DFT results

According to GGA-PBEsol, the point defect Sr_Rb (6-fold site) in Rb3RhH6 [#225] (sublattice concentration 1/12) (remark: doubtful) has a net spin moment of the cell of 0.407 μB and a largest spin moment on one atom of 0.035 μB. At the r²SCAN level, the point defect Vac_Ta^0 (site 3 of 3) in ZrTa5C6 [#10] (vs. pure elements, 24 atoms/cell) shows a formation energy of 4.69 eV. According to HSE12s, Y4BiTe3 [I4/mmm] has a density of states within about 0.2 eV of the Fermi level of 0.457 states/eV per atom. At the r²SCAN level, the point defect As_Sb in Au3Sb2 [#72] (sublattice concentration 1/12) shows a density of states within about 0.4 eV of the Fermi level of 0.406 states/eV per atom. According to optB88-vdW, the point defect Cl_F in LuF3 [#221] (sublattice concentration 1/24) (remark: doubtful: it includes the strain energy of another functional's geometry) has a substitution energy of 2.32 eV. According to BEEF-vdW, Li2NbO3 [#12] has a calculated band gap of 0.63 eV. According to HSE, NbMo3Al4 [I4mm] has a volume of 15.6 Å³/atom. At the vdW-DF2 level, the (110) NiCuAl2 surface [#225] (8.2 Å thick) (remark: doubtful: it includes the strain energy of another functional's geometry) shows a surface energy of 0.75 J/m2.